With r²SCAN, we obtain for tetragonal Pt2YLu2 (space group No. 136) an atomic volume of 22.6 Å3/atom.

With r²SCAN, we obtain for rhombohedral SnFe2Mg3S8 (space group No. 166) an atomic volume of 20.0 Å3/atom.

With r²SCAN, we obtain for hexagonal FeLu6Sb2 (space group No. 189) a ρ_calc of 9.93 g/cm^3, a formation energy ΔEcp relative to the most competing phases of -19 meV/atom, a cohesive energy (E_coh) of 4.55 eV per atom and a density of states at the Fermi level of 0.56 per eV per atom.

Calculations on orthorhombic NiPrBaO4 (space group No. 38) with r²SCAN yield an E_form of -2.54 eV per atom.